Task: estimate the HSE06-D3(BJ)//r²SCAN+rVV10 result for the reaction O-AlMe2* + H → O-AlMe* + CH4 (ligand's removal by a hydrogen atom; following O-H* + AlMe3 → O-AlMe2* + CH4; the grafted Al is bonded to one O and one OH of the surface) on low-cristobalite SiO₂(101) with 4.9 single silanol groups per square nanometre (lateral cell area of 1.63 nm²) (remark: not checked against measurements).
Answer: Ea from the adsorbed state 0.75 eV, transition-state energy relative to the separated reactants 0.72 eV, barrier for the back reaction of the adsorbed products 1.83 eV and Ea,overall incl. desorption (largest energy increase from any state to a later one) 0.75 eV

Task: estimate the r²SCAN result for orthorhombic Ti₂Pd₃ (space group Cmcm, orthorhombic) (crystal structure from r²SCAN, lattice constants ordered c < b < a).
Answer: specific Sharvin conductance, (111) plane 0.477 ×10¹⁵ S/m²

Q: What does r²SCAN+rVV10 give for a single Ag adatom on Si(100)-(2×1), with one Cl on each dimer atom?
A: The dTS(ad–Si), shortest, lowest-barrier hop is 2.75 angstrom, the vertical distance above the clean surface's outermost atom at the saddle of the minimum-barrier hop is -1.92 angstrom, the net atomic charge from Bader analysis at the saddle of the easiest hop is 0.18 e and the unsigned Hirshfeld spin moment of the adatom in the transition state for the easiest hop is 0.20 μB.

Q: What does B3LYP-D4/C-PCM with no outer waters give for aqueous [Ta(HPO4)(OH)4(H2O)]⁻ (octahedral, singlet, ligand bound by 1 phosphoryl O, protonated at phosphoryl O; ligand, in any protonation state: phosphate)?
A: The bond length from Ta to the ligand's phosphoryl O is 2.006 Å, the shortest distance from Ta to a coordinated hydroxide oxygen is 1.925 angstrom, the longest Ta–OH bond length is 2.007 angstrom and the Ta–OH2 bond length is 2.270 angstrom.